DFT results

| crystal | symmetry | functional | result |
|---|---|---|---|
| SrNi2Ge | R-3m | DFT (r2SCAN) | calculated electronic band gap 0.0 eV |
| BaRuGe3 | I4mm | DFT (r2SCAN) | mean imaginary dielectric constant ε₂ due to interband transitions at wavelengths of 800 to 2500 nm 41 |
| Cs2NaP7 | P21/c | r2SCAN+rVV10 | average partial charge on cesium by Bader partitioning 0.79 e; average partial charge on sodium by Bader partitioning 0.84 e; average partial charge on phosphorus by Bader partitioning -0.35 e |
| LiAcVN3 | Cmcm | r2SCAN shifted to the HSE06 gap | zero-frequency electronic refractive index 3.00; high-frequency dielectric constant 8.97; refractive index at a wavelength of 589 nm 3.38; long-wavelength refractive-index anisotropy 0.427; Δn(589 nm) 0.570; threshold energy for direct absorption of 1 per micrometer 1.76 eV |
| C10H12O8 | P-1 | r2SCAN+rVV10 | calculated minimum direct band gap 3.29 eV |
| K2CaCu2Br6 | C2/m | r2SCAN+rVV10 | enthalpy of formation -1.4 eV per atom |
| Cs3Rb3CdI8 | R-3m | r2SCAN+rVV10 | energy above hull (E_hull) 57 meV atom⁻¹; cohesive energy 2.69 eV per atom; mass per unit volume 3.69 g cm⁻³; heat of formation with spin-orbit effects included -1.488 eV per atom |
| Cs2RbTaTe4 | I-42m | r2SCAN+rVV10 | main component Vzz of the EFG tensor at Cs -10.4 ×10²¹ V/m²; asymmetry parameter η of the Cs EFG tensor 0.25; absolute value of the nuclear quadrupole coupling constant of cesium 0.864 MHz; highest Cs NQR frequency 0.184 MHz; main component Vzz of the EFG tensor at Rb -5.77 ×10²¹ V/m²; asymmetry parameter η of the Rb EFG tensor 0.00 |
| C14H10N2O4W | C2/c | r2SCAN+rVV10 | volume 11 Å3/atom |
| Sc4Mn2In3C3 | C2/c | DFT (r2SCAN) | volume 17 Å3/atom |
| MnFeNb4O12 | P21 | r2SCAN+U | electron effective mass along c 6.3 m_e; me* (⊥ bc) 30 m_e; electron effective mass me* along the b direction 41 m_e |
| RbCeIn2Br6 | R3 | hybrid DFT (HSE06) | largest unsigned sphere-projected magnetic moment among cerium sites 0.99 Bohr magnetons |